Simulation summary

Within rev-vdW-DF2, Sc(MeCp)2 adsorbed on Al/Sc-terminated Al3Sc(111) is found to have a net adsorbate charge (Bader partitioning of the electron density) of 0.10 e, a ΔWF on adsorption, 2.03 nm² per adsorbate of -0.57 eV and a wavenumber of the stiffest harmonic adsorbate mode of 3135 cm⁻¹.

Within r2SCAN+rVV10, Hf(NEtMe)4 adsorbed on bare Cu(111) (coverage 0.67 per nm², intact) is found to have a Bader net charge on the adsorbed molecule or its fragments of 0.11 e and a ΔΦ_ads of -1.34 eV.

atomic F on Co(0001)-(1×1)-H (H in fcc hollows) (1.19/nm² coverage) was studied in r2SCAN+rVV10 (remark: at best metastable, as a reacted form is lower in r2SCAN+rVV10), where its Bader net charge on the adsorbed molecule or its fragments equals -0.70 e, its ΔΦ_ads equals 0.26 eV and its adsorbate magnetic moment, Hirshfeld spin analysis, magnitude equals 0.14 Bohr magnetons.

the O₃ adsorption complex on an amorphous SiO₂ surface carrying Si-CH₃ groups (4.1 groups/nm²) (non-dissociative adsorption, θ = 0.69 nm⁻²) was studied in r2SCAN+rVV10 (remark: one small patch, and a learned potential made the glass; at best metastable, as a reacted form is lower in r2SCAN+rVV10), where its Bader net charge on the adsorbed molecule or its fragments equals -0.03 e and its vacuum level shift ΔE_vac due to adsorption equals 0.04 eV.

Cu(CF3C(O)CC(CF3)O) adsorbed on Al-terminated θ-CuAl2(001) was studied in rev-vdW-DF2, where its net adsorbate charge (Bader partitioning of the electron density) equals -3.43 e, its ΔWF on adsorption, 1.83 nm² per adsorbate equals 0.84 eV and its wavenumber of the stiffest harmonic adsorbate mode equals 1495 cm⁻¹.

Mo((CH3)3CN)2N adsorbed on Mo/N-terminated β-Mo2N(001) was studied in rev-vdW-DF2 (remark: the program warned about an electronic state), where its net adsorbate charge (Bader partitioning of the electron density) equals -1.32 e, its ΔWF on adsorption, 1.62 nm² per adsorbate equals -0.68 eV and its wavenumber of the stiffest harmonic adsorbate mode equals 3008 cm⁻¹.

OBO_ads on iridium (111) was studied in rev-vdW-DF2, where its net adsorbate charge (Bader partitioning of the electron density) equals -0.52 e, its ΔWF on adsorption, 1.03 nm² per adsorbate equals 0.15 eV and its wavenumber of the stiffest harmonic adsorbate mode equals 1771 cm⁻¹.

RuO(OH) adsorbed on the (100) facet of RuAl with Al as the terminating layer was studied in rev-vdW-DF2, where its net adsorbate charge (Bader partitioning of the electron density) equals -2.31 e, its ΔWF on adsorption, 1.07 nm² per adsorbate equals 0.48 eV and its wavenumber of the stiffest harmonic adsorbate mode equals 3674 cm⁻¹.

CH₃C on Si-terminated hexagonal MoSi₂(101̄1) was studied in rev-vdW-DF2, where its net adsorbate charge (Bader partitioning of the electron density) equals -1.68 e, its ΔWF on adsorption, 1.07 nm² per adsorbate equals -0.25 eV and its wavenumber of the stiffest harmonic adsorbate mode equals 3002 cm⁻¹.

CF₂/Si(100)-(2×1)-Cl (one Cl bonded to each dimer atom) (non-dissociative adsorption, θ = 0.85 nm⁻²) was studied in r2SCAN+rVV10 (remark: at best metastable, as a reacted form is lower in r2SCAN+rVV10), where its Bader net charge on the adsorbed molecule or its fragments equals -0.01 e and its vacuum level shift ΔE_vac due to adsorption equals 0.01 eV.

Si₂Cl₆ on hydroxylated α-Al₂O₃(0001) with 15.3 bridging OH per nm² (non-dissociative adsorption, θ = 0.73 nm⁻²) was studied in r2SCAN+rVV10 (remark: partly dissociated, with a bond stretched by over 18%; a bond of the surface opens), where its Bader net charge on the adsorbed molecule or its fragments equals 0.03 e and its vacuum level shift ΔE_vac due to adsorption equals 1.72 eV.

Within rev-vdW-DF2, CH₃NC(CH₃)(O)NCH₃_ads on ruthenium (101̄1) is found to have a net adsorbate charge (Bader partitioning of the electron density) of -1.06 e, a ΔWF on adsorption, 0.93 nm² per adsorbate of -1.32 eV and a wavenumber of the stiffest harmonic adsorbate mode of 3051 cm⁻¹.

NH2NH adsorbed on Mo(110) precovered with 8.0 O per nm² (1.12 nm² cell) was studied in rev-vdW-DF2, where its net adsorbate charge (Bader partitioning of the electron density) equals -0.35 e, its work-function difference between the surface with and without the adsorbate equals -0.83 eV and its wavenumber of the stiffest harmonic adsorbate mode equals 3347 cm⁻¹.

adsorbed CH₃CH(CH₃)NCCH₃ on Ni/Si-terminated NiSi(111) was studied in rev-vdW-DF2, where its net adsorbate charge (Bader partitioning of the electron density) equals -0.97 e, its ΔWF on adsorption, 1.16 nm² per adsorbate equals -1.06 eV and its wavenumber of the stiffest harmonic adsorbate mode equals 3016 cm⁻¹.

H2O adsorbed on bare Nb(110) (coverage 0.81 per nm², intact) was studied in r2SCAN+rVV10 (remark: at best metastable, as a reacted form is lower in r2SCAN+rVV10), where its Bader net charge on the adsorbed molecule or its fragments equals -0.07 e and its ΔΦ_ads equals -0.59 eV.

Ta(NtBu)(NEt2)3 adsorbed on bare C54-TiSi2(001) (non-dissociative adsorption, θ = 0.64 nm⁻²) was studied in r2SCAN+rVV10 (remark: partly dissociated, with a bond stretched by over 18%; the thin slab distorts; the surface is metastable, as it has a lower form; at best metastable, as a reacted form is lower in r2SCAN+rVV10; a bond of the surface opens), where its Bader net charge on the adsorbed molecule or its fragments equals -0.41 e and its ΔΦ_ads equals -0.73 eV.

Within rev-vdW-DF2, CH₂N on Si-terminated MnP-type RhSi(011), axes b < a < c is found to have a net adsorbate charge (Bader partitioning of the electron density) of -0.76 e, a ΔWF on adsorption, 1.58 nm² per adsorbate of -0.09 eV and a wavenumber of the stiffest harmonic adsorbate mode of 2960 cm⁻¹.

Within r2SCAN+rVV10, SiF₄ adsorbed at the hydroxylated (001) surface of anatase TiO₂, with a terminal OH density of 4.7 nm⁻² (non-dissociative adsorption, θ = 0.78 nm⁻²) (remark: distant slab atoms move, so it may depend on the cell's size; the real surface's reconstruction is left out) is found to have a Bader net charge on the adsorbed molecule or its fragments of 0.00 e and a vacuum level shift ΔE_vac due to adsorption of 0.17 eV.

CN(ads) on N-precovered Rh(111) with an N areal density of 6.0 × 10^14 cm⁻² (1.01 nm² surface supercell) was studied in rev-vdW-DF2 (remark: the layer has a lower arrangement that the search missed), where its net adsorbate charge (Bader partitioning of the electron density) equals -0.47 e, its work-function difference between the surface with and without the adsorbate equals 0.37 eV and its wavenumber of the stiffest harmonic adsorbate mode equals 1891 cm⁻¹.

SiCl₄ adsorbate on the clean (111) surface of nickel (non-dissociative adsorption, θ = 1.20 nm⁻²) was studied in r2SCAN+rVV10 (remark: at best metastable, as a reacted form is lower in r2SCAN+rVV10), where its Bader net charge on the adsorbed molecule or its fragments equals -0.04 e, its ΔΦ_ads equals -0.63 eV and its adsorbate magnetic moment, Hirshfeld spin analysis, magnitude equals 0.03 Bohr magnetons.

Within rev-vdW-DF2, Mo(CH3C(CH2)(CH3)N)((CH3)3CN) adsorbed on Si-terminated Mo3Si(110) is found to have a net adsorbate charge (Bader partitioning of the electron density) of -1.25 e, a ΔWF on adsorption, 2.03 nm² per adsorbate of -0.52 eV and a wavenumber of the stiffest harmonic adsorbate mode of 3038 cm⁻¹.

OH on Ni-terminated δ-Ni₂Si(100), axes b < a < c was studied in rev-vdW-DF2, where its net adsorbate charge (Bader partitioning of the electron density) equals -0.74 e, its ΔWF on adsorption, 1.05 nm² per adsorbate equals -0.19 eV and its wavenumber of the stiffest harmonic adsorbate mode equals 3604 cm⁻¹.

Within rev-vdW-DF2, Ta(CH₃)Cl₄ adsorbed on the (110) facet of Al₃Ta with Al as the terminating layer is found to have a net adsorbate charge (Bader partitioning of the electron density) of -1.78 e, a ΔWF on adsorption, 1.4 nm² per adsorbate of 0.55 eV and a wavenumber of the stiffest harmonic adsorbate mode of 3021 cm⁻¹.

C adatom on Si-terminated NbSi₂(101̄2) was studied in rev-vdW-DF2, where its net adsorbate charge (Bader partitioning of the electron density) equals -2.29 e, its ΔWF on adsorption, 1.53 nm² per adsorbate equals -0.09 eV and its wavenumber of the stiffest harmonic adsorbate mode equals 599 cm⁻¹.